amorphous SiO2 with 4.1 OH per nm², reaction O-H* + Hf(MeCp)2Me(OMe) → O-Hf(MeCp)2Me* + MeOH (Hf(MeCp)2Me(OMe) = methoxo(methyl)bis(methylcyclopentadienyl)hafnium) at a full inhibitor layer of bis(dimethylamino)dimethylsilane (bound by SiMe2(NMe2)2 + H* → SiC4H12N* + C2H7N; 2.1 per nm²), 1.45 nm² cell by ωB97M-V//r²SCAN+rVV10 (remark: not checked against measurements; one patch of a glass that a learned potential made; the slab has a lower form) -> ETS − E(separated reactants) 0.13 eV, transition-state energy relative to the adsorbed state 1.19 eV, transition-state energy difference between the inhibited and uninhibited surfaces (inhibited − uninhibited, each at its best site) 1.05 eV, energy change of reaction from isolated reactants to adsorbed products 0.08 eV, reaction energy to the fully separated products, referenced to the separated reactants 0.38 eV